## rhombohedral GaAlNP in R3m
PET-OMAD-S (machine-learned potential) results
elastic stiffness constant C44: 49.51 GPa
Poisson's ratio (Voigt–Reuss–Hill average): 0.287
Vickers hardness (empirical model): 8.668 GPa
isotropic aggregate V_P: 7.007 km s⁻¹
transverse acoustic velocity v_T in polycrystalline form: 3.827 km s⁻¹
elastic Debye temperature θ_D: 515.2 K

## rhombohedral Pb4SSeTe2 in R3m, under biaxial strain of +3% in the (0001) plane, other dimensions fixed
SevenNet-0 (machine-learned potential) results
ΔE vs. the undeformed cell: 15.58 meV atom⁻¹
mean biaxial stress (tension positive): 2.481 GPa

## orthorhombic Ru3Cu in Pmm2
PBEsol results
incompressibility: 296 GPa

## TiMoN2 in P-3m1
r2SCAN results
remark: doubtful: it includes the strain energy of another functional's geometry
configurational energy (P63/mmc ordering taken as zero): -8.011 meV atom⁻¹

## trigonal ordered Si1.5Ge0.5C in P3m1
SCAN results
cell volume per atom: 13.0 Å³ per atom

## rhombohedral SrHfP2 in R-3m, pressure: 2 GPa
PBEsol results
remark: without LO-TO splitting
ω_max(Γ): 334 cm⁻¹

## BeAl in Pm-3m
PBE results
density of states within about 0.2 eV of the Fermi energy: 0.304 states/eV per atom
⟨v_F⟩: 15.04 10⁵ m/s

## trigonal AuCdSn2 in P-3m1, +3% (10-10) biaxial strain
PBEsol results
theoretical band gap E_g: 0.00 eV

## monoclinic HfPt3Se8 in C2/m
PBE+D3(BJ) results
Hill shear modulus: 21.70 GPa
E_VRH: 55.10 GPa
Poisson's ratio (Voigt–Reuss–Hill average): 0.269

## hexagonal BaAlPO3F2 in P-62c
revPBE results
theoretical band gap E_g: 0.50 eV

## Ir2Co3 in Immm, -1.5% biaxial strain in the (001) plane
r2SCAN results
density of states within about 0.2 eV of the Fermi energy: 1.023 states/eV per atom
spin polarization P close to the Fermi level: -35.86 %
maximum local spin moment: 1.969 μB

## AgAu2 in Cmcm, -1% biaxial strain in the (001) plane
PET-MAD-S 1.6 (machine-learned potential) results
cell volume per atom: 17.6 Å³ per atom